DFT results

## O$_{2}$Rb$_{2}$SSn [No. 63]
r2SCAN+rVV10 results
bulk modulus: 38 GPa

## Ba$_{3}$Ge$_{2}$Pb$_{4}$ [No. 164], (01$\bar{1}$2) surface plane
DFT-r2SCAN results
remark: perhaps lowered by a distortion
surface energy σ: 0.53 J m-2